When TiNi intermetallic [Pmma, No. 51] (on the lattice of TiPd) is calculated with SevenNet-l3i5 (machine-learned potential) (remark: without LO-TO splitting), the highest-frequency Γ mode without LO–TO splitting is 157 1/cm.